Simulation summary

rhombohedral RhKO2 in R3m by TASK -> electron band mass 1.80 m_e